When CrNi6Sn (P4/mmm) (+2% uniaxial strain along [001]) is calculated with mBEEF, the density of states within about 0.2 eV of the Fermi level is 0.969 states/eV per atom, the spin polarisation near the Fermi level is 1.60 % and the largest spin moment on one atom is 2.584 μB.
When W$_3$SeS (#63) (fixed Nb$_3$SeS cell) is calculated with BEEF-vdW (remark: doubtful), the density of states within about 0.2 eV of the Fermi level is 0.951 states/eV per atom.
When HfNiSi$_3$ (hafnium nickel silicide) (#65) is calculated with AM05, the density of states within about 0.2 eV of the Fermi level is 0.203 states/eV per atom.
We ran PBEsol on MoFeIr$_2$ intermetallic (#47) (remark: not the ground state) and found that its density of states within about 0.2 eV of the Fermi level is 0.777 states/eV per atom, its mean Fermi velocity is 4.172 10⁵ m/s, its spin polarisation near the Fermi level is 3.50 %, its shear modulus (Hill average) is 165.1 GPa, its Young's modulus (Hill average) is 419.2 GPa and its largest spin moment on one atom is 2.370 μB.
When ZrAu$_5$Ag$_2$ intermetallic (#139) is calculated with LAK, the density of states within about 0.2 eV of the Fermi level is 0.332 states/eV per atom.
When Ni2Se3 (P21/m) is calculated with PBEsol, the density of states within about 0.2 eV of the Fermi level is 0.664 states/eV per atom.
When VNi3Se4 (P-42m) (+2% biaxial strain in the (001) plane) is calculated with WC, the density of states within about 0.2 eV of the Fermi level is 1.041 states/eV per atom.
We ran LAK on CdScRhPt intermetallic (#216) and found that its density of states within about 0.2 eV of the Fermi level is 0.528 states/eV per atom and its mean Fermi velocity is 4.093 10⁵ m/s.
When RhCo$_6$Pd intermetallic (#187) is calculated with vdW-DF2, the density of states within about 0.2 eV of the Fermi level is 0.795 states/eV per atom, the spin polarisation near the Fermi level is -61.44 % and the largest spin moment on one atom is 1.761 μB.
We ran rev-vdW-DF2+SOC on Zr$_2$V$_3$Cr intermetallic (#166) and found that its density of states within about 0.2 eV of the Fermi level is 1.413 states/eV per atom.
When Fe$_3$Ge$_2$ (iron germanide) (#166) (up-up-down magnetic order) is calculated with PBEsol+SOC (remark: doubtful), the density of states within about 0.2 eV of the Fermi level is 1.472 states/eV per atom, the largest spin moment on one atom is 1.343 μB, the largest orbital moment on one atom, in size is 0.074 μB and the energy relative to the parallel start is 188.5 meV per Fe atom.
When GeSi$_2$ (#180) is calculated with PBEsol, the density of states within about 0.2 eV of the Fermi level is 0.372 states/eV per atom.
When Ge3SSe5 (P31m) (on the lattice of Pt3SSe5) is calculated with vdW-DF2, the density of states within about 0.2 eV of the Fermi level is 0.456 states/eV per atom.
We ran r2SCAN on Ta2Mo5Co (Pmmm) (on the lattice of W2Mo5Co) and found that its density of states within about 0.2 eV of the Fermi level is 0.493 states/eV per atom, its spin polarisation near the Fermi level is 3.84 % and its largest spin moment on one atom is 1.608 μB.
When TaMoAuAl5 (Pmm2) (+1% biaxial strain in the (100) plane) is calculated with AM05, the density of states within about 0.2 eV of the Fermi level is 0.299 states/eV per atom, the energy relative to the unstrained cell is 2.096 meV/atom and the mean in-plane stress, positive in tension is 2.115 GPa.
When BaNi2Ga (P63/mmc) is calculated with rev-vdW-DF2, the density of states within about 0.2 eV of the Fermi level is 0.609 states/eV per atom.
We ran rev-vdW-DF2 on Hf$_2$TaS$_2$Se$_4$ (#156) (+1.6% uniaxial deformation along [0001], cell otherwise fixed) and found that its density of states within about 0.2 eV of the Fermi level is 0.321 states/eV per atom, its energy relative to the unstrained cell is 0.600 meV/atom and its uniaxial stress, positive in tension is 0.620 GPa.
When BaCu$_3$O$_4$ (barium copper oxide) (#65) (+2.25% uniaxial deformation along [001], cell otherwise fixed) is calculated with r2SCAN, the density of states within about 0.2 eV of the Fermi level is 0.381 states/eV per atom and the uniaxial stress, positive in tension is 1.326 GPa.
When PtPdGeSi (#6) is calculated with LDA, the density of states within about 0.2 eV of the Fermi level is 0.263 states/eV per atom.
When nickel diselenide (NiSe$_2$) (#166) is calculated with optB88-vdW, the density of states within about 0.2 eV of the Fermi level is 0.613 states/eV per atom and the mean Fermi velocity is 3.575 10⁵ m/s.
We ran WC on PdTe (Fm-3m) and found that its density of states within about 0.2 eV of the Fermi level is 0.630 states/eV per atom and its mean Fermi velocity is 9.351 10⁵ m/s.
When La$_3$Se$_4$ (lanthanum selenide) (#166) is calculated with HSE06, the density of states within about 0.2 eV of the Fermi level is 0.268 states/eV per atom.
When Nb5Al2C2N (R-3m) is calculated with r2SCAN+rVV10, the density of states within about 0.2 eV of the Fermi level is 0.255 states/eV per atom.
When Cd$_2$Sn$_2$STe$_3$ (#123) is calculated with r2SCAN, the density of states within about 0.2 eV of the Fermi level is 0.174 states/eV per atom.